First-principles data

Crystal & Space group & System & Functional & Remark & Result \\
\hline
a-InGaZnO (In:Ga:Zn = 1:1:2) & - & Ga atom (neighbours O at 1.87, 1.95, 1.95 and 1.98 Å; H at 1.72 Å; nearest metal Zn at 2.90 Å; 1.72 Å from the defect) at interstitial H (charge -1; as H on metal; nearest metals Ga at 1.7 Å, In at 1.9 Å, Zn at 2.7 Å, In at 3.1 Å and Zn at 3.2 Å) & DFT (r2SCAN) & not checked against measurements; a learned potential made the glass; usually not the lowest form at this charge; without the cell's charged background, about 0.2 eV higher per unit of positive charge; with the core hole its sign may differ & initial-state Ga 1s binding-energy shift (relative to its element's mean in the defect-free film) 0.26 eV; initial-state Ga 1s binding-energy shift (relative to the same atom without the defect) 0.20 eV \\
monoclinic hafnium dioxide & P2₁/c & Si at the Hf position complexed with an interstitial H atom, charge -1, C1 symmetry, local vibrational mode: the 5th highest of 6, a bend or wag of H across its bond to Si & DFT (r2SCAN) & its lab check passed, but had no case like this & harmonic wavenumber 909 cm-1; harmonic wavenumber (³⁰Si in place of ²⁸Si at the defect's Si) 906 cm-1; harmonic wavenumber (¹⁸O in place of ¹⁶O at an O 1.63 Å from the defect's Si) 888 cm-1 \\
perovskite-type LaScO₃ & - & (111) epilayer with +2% biaxial strain, sp. gr. P21/c, pseudocubic a ≤ b ≤ c & DFT-PBEsol & not checked against measurements & lattice constant a 4.045 Å; lattice constant b 4.045 Å; lattice constant c 4.076 Å; volume per formula unit 66.64 Å³; mean bond angle at the anions that join octahedra 147.7 degrees; largest deviation of a cell angle from 90° 1.8 degrees \\
Cu/W₂N(001) (single adatom, clean surface, tetragonal β-Mo₂N structure type) & - & - & RPBE & the same calculation in r2SCAN+rVV10 missed its lab check on barriers; the surface is metastable, as it has a lower form & hopping diffusion barrier in the easiest direction 0.861 eV; hopping diffusion barrier in the second easiest direction 0.874 eV \\
isolated Cu atom adsorbed on the clean α-Al₂O₃(0001) surface & - & no reaction with the surface & rev-vdW-DF2 & the same calculation in r2SCAN+rVV10 missed its lab check & binding energy against the free atom (positive if bound) 1.07 eV \\
gas-phase ion-pair formation e⁻ + nPrNH2 → nPr⁺ (rearranged) + NH2⁻ + e⁻ & - & parent molecule: propylamine & r2SCAN-D4//ωB97X-D3(BJ) & not checked against measurements & thermochemical threshold energy at 0 K 9.97 eV \\
clean ruthenium (0001) surface & - & reaction Mo(cht)(CO)3 → C10H7MoO3* + H* (by C-H scission; Mo(cht)(CO)3 = tricarbonyl(cycloheptatriene)molybdenum), cell footprint 1.01 nm², gas pressure set to 10 Pa & transition-state theory on rev-vdW-DF2//r2SCAN+rVV10 & this method missed its lab check on sticking probabilities; the adsorbed molecule has a nearly broken bond & Arrhenius activation energy of the reaction from the adsorbed state (250 °C) 0.84 eV; log10 of the rate constant of the reaction from the adsorbed state in s⁻¹ (250 °C) 5.6 \\
monoclinic gallia & - & Mg at the Ga position complexed with a Ga-site vacancy, in the lowest-energy configuration along its migration path & DFT-PBEsol & the pair may not be bound; a rival form or path lies close; not checked against measurements & lowest principal value of the elastic dipole (positive if it expands the crystal) (charge -4, Fermi level at the valence band top) 0.7 eV; middle principal value of the elastic dipole (positive if it expands the crystal) (charge -4, Fermi level at the valence band top) 10.1 eV; highest principal value of the elastic dipole (positive if it expands the crystal) (charge -4, Fermi level at the valence band top) 13.9 eV \\
polycrystalline fcc Au metallization line with a 1 nm insulating liner & - & trench twice as deep as wide, 295 K, diffuse walls, no grain boundaries & PBEsol+SOC + a Boltzmann-Landauer line model & not checked against measurements; some of the line model's inputs missed their lab checks & resistance per length (12 nm wide trench) 371 Ω/μm \\
the gas-phase protolysis MoO2Cl2 + H2O2 → MoO2(OOH)Cl + HCl & - & - & transition-state theory with Eckart tunneling on PBE0-D3(BJ)//ωB97X-D3(BJ) & the same calculation in ωB97M-V missed its lab check on rates & log10 of the rate constant in cm³ molecule⁻¹ s⁻¹ (100 °C, high-pressure limit) -20.9; log10 of the rate constant in cm³ molecule⁻¹ s⁻¹ (200 °C, high-pressure limit) -19.6; log10 of the rate constant in cm³ molecule⁻¹ s⁻¹ (300 °C, high-pressure limit) -18.6; log10 of the rate constant in cm³ molecule⁻¹ s⁻¹ (400 °C, high-pressure limit) -18.0 \\
alpha-quartz silicon(IV) oxide & - & C at the Si position complexed with Ga at the Si position, charge 0, spin 1/2, about C1 symmetry, nucleus: O with 1 Si at 1.66 Å, with the most spin & r2SCAN on HSE06 geometries & - & quadrupole coupling eQVzz/h of ¹⁷O -15.6 MHz; net spin on the atom (in its Voronoi cell) 0.906 electrons \\
surface reaction Ti(CH₃)Cl_ads → Ti(CH₃)_ads + Cl_ads on TiN(100), N/Ti termination & - & - & harmonic transition-state theory on RPBE//rev-vdW-DF2 & - & log10 of the forward rate constant in s⁻¹ (200 °C) -3.4; log10 of the forward rate constant in s⁻¹ (300 °C) -0.6; log10 of the forward rate constant in s⁻¹ (400 °C) 1.3; log10 of the backward rate constant in s⁻¹ (300 °C, per site at unit coverages) 11.7 \\
Si₂Ge-back-bonded Ge dangling bond near the interface of SiO₂ with strain-free Si₀.₅Ge₀.₅(001) & - & at a depth of 1.4 Å in the Si₀.₅Ge₀.₅ from interface 1 & hybrid DFT (HSE06) & one site in one model; this method missed its lab check & isotropic Ge-73 hyperfine coupling of the atom with the most spin (charge state 0) -144.2 MHz \\
surface reaction SiH₂OC(CH₃)(CHC(CH₃)(O))_ads → acac_ads + SiH₂_ads on Ir(211) & - & acac: acetylacetonate & rev-vdW-DF2 & the saddle has no imaginary mode on a rigid slab; the barrier may be too low, as DFT didn't follow the whole path & O-Si distance in the transition state (breaking bond) 2.29 Å; net Bader charge on the adsorbate in the transition state 0.24 e; zero-point correction to the forward barrier -0.05 eV \\
gaseous InMe(SMe) & - & name: (methanethiolato)(methyl)indium & ωB97X-D3(BJ) & - & zero-point energy 2.018 eV \\
Al₀.₇₅Sc₀.₂₅N:Ga (16.7 cat%), layered hexagonal structure with the layers fixed flat & - & -2% biaxial strain relative to the wurtzite phase's (0001) plane, one Al₂₈Sc₁₂Ga₈N₄₈ SQS cell & DFT (r2SCAN) & not checked against measurements & energy relative to the wurtzite film 488.2 meV per formula unit \\
monolayer α-In₂Se₃ (tetrahedral side up) atop monolayer α-In₂Se₃ (tetrahedral side down) in the AbBcA BaCcB arrangement & - & vertical pressure Pz = 0.5 GPa, site labels in bottom-up order, uppercase anions & r2SCAN+rVV10 & not checked against measurements; a layer's own planes slip at some shifts, so it may keep its form only by symmetry & valence band maximum relative to the vacuum above (at 0.30 of the way from Γ to M) -5.277 eV; share of the valence band maximum on layer 1 from the bottom 56 %; share of the valence band maximum on layer 2 from the bottom 44 %; conduction band minimum relative to the vacuum above (at Γ) -4.264 eV; share of the conduction band minimum on layer 1 from the bottom 48 %; share of the conduction band minimum on layer 2 from the bottom 52 % \\
surface reaction (CH₃)₃CNH₂(ads) + O(ads) → CH₃C(CH₂)(CH₃)NH₂(ads) + OH(ads) on Mo(110) & - & - & rev-vdW-DF2 & - & C-H distance in the transition state (breaking bond) 1.48 Å; H-O distance in the transition state (forming bond) 1.21 Å; magnitude of the transition state's imaginary frequency (rigid slab) 1288 cm-1; net Bader charge on the adsorbate in the transition state -1.05 e; zero-point correction to the forward barrier -0.14 eV \\
a-InGaZnO (In:Ga:Zn = 4:2:3) & - & O atom (bonded to 1 In and 2 Ga; 3.90 Å from the defect) at interstitial H (charge +1; as a hydroxyl; nearest metals In at 2.6 Å, In at 2.6 Å, In at 2.7 Å, Ga at 2.8 Å and In at 3.0 Å) & LAK on r2SCAN geometries & such values missed their lab check; a learned potential made the glass & quadrupole coupling C_Q of ¹⁷O 4.47 MHz \\
SiH₃Br* dissociation into SiH₃* and Br* on Si-terminated C54 TiSi₂(111) with 17.6 Si adatoms per nm² & - & supercell area of 1.36 nm² & r2SCAN+rVV10//rev-vdW-DF2 & the same calculation in rev-vdW-DF2 missed its lab check on clean surfaces' barriers; the layer has a lower arrangement that the search missed; the surface itself rearranges; counts from the reactant's rearranged layer; the search may have missed a lower arrangement of the layer & energy of the transition state relative to the gas-phase reactant -0.14 eV \\
cubic BAs & F-43m & Sn on B's site, charge +1, no free-carrier scattering, 1e20 defects/cm³ & PBEsol (partly with r2SCAN force constants) + T-matrix and Boltzmann transport & the same calculation in r2SCAN missed its lab check on dopants that give free carriers; from a small supercell, whose images affect the defect strongly & reduction of the lattice thermal conductivity at 300 K 89 %; added thermal resistivity at 300 K 6.2 m K/kW \\
the gas-phase dissociation CoCp(PH3)⁻ → Co(PH3)⁻ (rearranged) + Cp & - & - & ωB97M-V//ωB97X-D3(BJ) & not checked against measurements & dissociation energy at 0 K 2.80 eV \\
m-ZrO₂(1̄11) hydroxylated with 4.5 bridging OH nm⁻² & - & reaction [C6H6N]* + Ru(tmm)(CO)3 → [C6H6N]Ru(tmm)(CO)2* + CO (Ru(tmm)(CO)3 = tricarbonyl(trimethylenemethane)ruthenium) at a full inhibitor layer of aniline (bound by aniline + OH* → C6H6N* + H2O; 2.3 per nm²), cell footprint 1.33 nm², gas pressure set to 10 Pa & transition-state theory on rev-vdW-DF2//r2SCAN+rVV10 & not checked against measurements; an unconfirmed saddle; with estimated vibrations & Arrhenius activation energy of the reaction from the adsorbed state (250 °C) 2.07 eV; log10 of the rate constant of the reaction from the adsorbed state in s⁻¹ (250 °C) -6.8; log10 of the reverse rate constant in s⁻¹ (250 °C) 9.3; log10 of the reaction probability per collision (250 °C) -17.7 \\
amorphous Si₃N₄, surface groups: 4.3 NH₂/nm² + 4.3 NH/nm² & - & reaction N-H* + Ru(chd)(CO)3 → N-Ru(CO)3(chd·H)* (Ru(chd)(CO)3 = tricarbonyl(1,3-cyclohexadiene)ruthenium), cell footprint 1.16 nm², gas pressure set to 10 Pa & transition-state theory on rev-vdW-DF2//r2SCAN+rVV10 & this method missed its lab check on sticking probabilities; a lower path may exist; its edge-sharing tetrahedra may be unusually reactive; one patch of a glass that a learned potential made; the slab has a lower form; with estimated vibrations & log10 of the rate constant of the reaction from the adsorbed state in s⁻¹ (250 °C) -8.1 \\